According to DFT-HSE06, CaO3 (No. 41) has a calculated least direct gap of 4.68 eV.

According to DFT-r2SCAN, the Mn2CoB2(2 1 1) surface (No. 127) has a surface energy of 2.8 J/m2.

At the Boltzmann equation in r2SCAN level, Ba3Sn2 (No. 127) (temperature: 300) shows a mean width of the phonons, as a share of their frequency, at 300 K by the Boltzmann equation in r2SCAN of 2.10 % and a share of the lattice thermal conductivity that is tunnelling between modes at 300 K by the Boltzmann equation in r2SCAN of 8.00 %.

At the r2SCAN+rVV10 level, Ga2AlSb3 (No. 119) shows a lattice thermal conductivity along a at 300 K by the Boltzmann equation in r2SCAN of 39.97 W/(m K), a lattice thermal conductivity along b at 300 K by the Boltzmann equation in r2SCAN of 39.97 W/(m K), a lattice thermal conductivity along c at 300 K by the Boltzmann equation in r2SCAN of 28.78 W/(m K), a free path beyond which half of the heat is carried at 300 K by the Boltzmann equation in r2SCAN of 1008.5 nm, a mean lattice thermal conductivity with one isotope of each element at 300 K by the Boltzmann equation in r2SCAN of 36.99 W/(m K) and a share of the heat-carrying phonons' scattering that is by four-phonon collisions in r2SCAN with dispersion forces at 300 K of 22.8 %.

According to DFT-r2SCAN, the (110) surface of MgAl (P4/mmm) has a surface energy of 0.9 J/m2.

At the HSE06 with spin-orbit coupling level, KLiS (No. 129) shows a calculated band gap of 4.1 eV.

According to r2SCAN+U, quasi-harmonic to first order, CuV6O15 (No. 1) has a mean linear thermal expansion at 300 K by r2SCAN+U of 6.8 10⁻⁶/K, a mean linear thermal expansion from 300 to 1000 K by r2SCAN+U of 7.5 10⁻⁶/K, a mean Grüneisen parameter at 300 K by r2SCAN+U of 0.638 and a thermal pressure coefficient at 300 K by r2SCAN+U of 1.62 MPa/K.

At the DFT-HSE06 level, CdZn2O3 (No. 36) shows a calculated band gap of 1.9 eV.

At the r2SCAN+U, with HSE06's ε∞ level, Ca4MnO5 (No. 87) shows a highest vibration at Γ, with the longitudinal shift of 581 cm⁻¹ and a polar coupling factor 1/ε∞ − 1/ε0 of 0.255.

According to DFT-r2SCAN, stannite Cu2HgGeTe4 (No. 121) has a free path beyond which half of the heat is carried at 300 K by the Boltzmann equation in r2SCAN of 86.9 nm and a share of the heat-carrying phonons' scattering that is by four-phonon collisions at 300 K by the Boltzmann equation in r2SCAN of 21.0 %.

At the PBEsol, with HSE06's band energies level, Cd2SeS (No. 156) shows a weighted electron mobility, the mobility times the density-of-states mass to the power 3/2 of 32 cm²/(V s), a weighted hole mobility, the mobility times the density-of-states mass to the power 3/2 of 31 cm²/(V s), a hole mobility in the basal plane, where the crystal is tetragonal, trigonal or hexagonal of 67 cm²/(V s), an electron mobility along c, where the crystal is tetragonal, trigonal or hexagonal of 570 cm²/(V s) and an ambipolar mobility of 94 cm²/(V s).

According to G0W0@r2SCAN, MoTeSe (No. 8) has an electrons' onset of fast impact ionisation by G0W0 of 3.04 eV, a calculated band gap by G0W0, as the ionisation rates use it of 1.16 eV, a holes' onset of fast impact ionisation by G0W0 of 3.3 eV and a lifetime of electrons 15 eV above the conduction bottom by G0W0 of 0.50 fs.

At the r2SCAN+rVV10 level, CdZnTeSe (No. 160) shows a lattice thermal conductivity along a at 300 K by the Boltzmann equation in r2SCAN of 6.97 W/(m K), a lattice thermal conductivity along b at 300 K by the Boltzmann equation in r2SCAN of 6.97 W/(m K), a lattice thermal conductivity along c at 300 K by the Boltzmann equation in r2SCAN of 6.23 W/(m K), a free path beyond which half of the heat is carried at 300 K by the Boltzmann equation in r2SCAN of 101.2 nm, a mean lattice thermal conductivity with one isotope of each element at 300 K by the Boltzmann equation in r2SCAN of 6.87 W/(m K) and a share of the heat-carrying phonons' scattering that is by four-phonon collisions at 300 K by the Boltzmann equation in r2SCAN of 21.2 %.

At the linear response in r2SCAN level, TiNb5C5 (No. 8) (spin-orbit: if heavy) shows an electron-phonon coupling λ of 0.39.

At the a fit to the RPA's screening (on r2SCAN's bands) level, Ca3Ta6O11 (No. 164) shows an inverse range of the screening of 1.40 Å⁻¹.

At the r2SCANh, of the electrons alone, at long wavelengths level, BaGa2SiSe6 (No. 1) shows a birefringence of 0.077 and a refractive index of 2.408.